First-principles data

DFT-r2SCAN run on Hf2NZn (space group R-3m) finished: elastic-constant Debye temperature T_D = 375.2 K